Computed values

Q: What does ωB97X-D3(BJ) give for the transition state of the gas-phase ligand exchange SiHBr3 + AlH3 → SiH2Br2 + AlH2Br (singlet path)?
A: The magnitude of the imaginary frequency is 193 cm-1, the Si-Al distance (additional bond between the two reactants) is 2.93 Å, the Si-Al Mayer bond order (additional bond between the two reactants) is 0.18 and the total Hirshfeld charge on the first reactant's atoms is 0.01 e.

Task: estimate the r2SCAN+rVV10 result for a polar Pca2_1 Hf0.5Zr0.5O2(001) slab between the O faces of two RuO2(100) electrodes shorted together (8 cation planes thick, ordered alloy, rutile RuO2 strained to fit the film, abrupt single-domain model, polarization counted from cubic fluorite, with 1/2 O added for each outermost cation at its top interface, polarized toward the top interface) (remark: not checked against measurements; the reference film became distorted at an interface; includes any change in the interface's reconstruction).
Answer: energy change from the stoichiometric interface (relative to O2 at 0 K, uncorrected) -0.53 eV per O added